Computed values

We ran PBEsol on cubic WAl intermetallic (space group Fd-3m, cubic) and found that its electron-phonon interaction constant lambda is 0.271 and its electron mean free path at 300 K is 11.26 nm.